Computed values

We ran PBE+SOC on K5NaTe3 (P-62m) (remark: doubtful) and found that its direction-averaged hole mass m_h (harmonic mean) is 1.351 m0.

When ordered W0.25Mo0.75Se1.25Te0.75 (No. 156) is calculated with optB88-vdW (remark: doubtful: the gap is so narrow that the bands may be inverted), the direction-averaged hole mass m_h (harmonic mean) is 1.295 m0.

When B7N2P3As2 (No. 44) is calculated with DFT (PBE) (remark: doubtful: the gap is so narrow that the bands may be inverted), the direction-averaged hole mass m_h (harmonic mean) is 0.307 m0.

When ordered Cd0.5Zn0.5SiO3 (No. 146) is calculated with DFT (PBE) (remark: doubtful), the direction-averaged hole mass m_h (harmonic mean) is 2.132 m0.

We ran DFT (PBE) on ordered Sc0.6Al0.4N (No. 166) (+1.6% biaxial strain in the (0001) plane) and found that its direction-averaged hole mass m_h (harmonic mean) is 0.444 m0, its strain energy E_s is 8.076 meV per atom and its average in-plane stress (tensile positive) is 7.844 GPa.

We ran DFT (PBEsol) on TeMoO6 (No. 127) (at 15 GPa) (remark: doubtful) and found that its direction-averaged hole mass m_h (harmonic mean) is 1.842 m0.

When NaCl-type strontium monoselenide is calculated with PBE+D3(BJ), the direction-averaged hole mass m_h (harmonic mean) is 0.420 m0.

Experiment gives unstrained GaP (F-43m) a hole mass of 0.6 m_e (single value). When zinc-blende GaP (F-43m) (+2% uniaxial strain along [110], other dimensions held) is calculated with PBE+D3, the direction-averaged hole mass m_h (harmonic mean) is 0.205 m0, the strain energy E_s is 3.782 meV per atom and the uniaxial stress σ (positive in tension) is 2.999 GPa.

We ran GLLB-SC on ordered ScIn0.5Ga0.5Se3 (No. 146) (+2% biaxial strain in the (0001) plane) and found that its direction-averaged hole mass m_h (harmonic mean) is 0.373 m0.

We ran DFT (PBE) on ordered In0.25Sc0.75N (No. 25) (+3% biaxial strain in the (001) plane) and found that its direction-averaged hole mass m_h (harmonic mean) is 0.380 m0, its strain energy E_s is 14.42 meV per atom and its average in-plane stress (tensile positive) is 5.331 GPa.

When ordered AlSe0.5S0.5 (No. 187) is calculated with PBE+D3(BJ), the direction-averaged hole mass m_h (harmonic mean) is 0.513 m0, the G_H is 19.74 GPa, the polycrystalline Young's modulus (Hill) is 49.30 GPa, the elastic stiffness coefficient c11 is 102.0 GPa and the elastic stiffness coefficient c12 is 27.08 GPa.

We ran GLLB-SC on a sheet of ScSbSeSTe (+2% biaxial strain in its plane) and found that its direction-averaged hole mass m_h (harmonic mean) is 0.614 m0.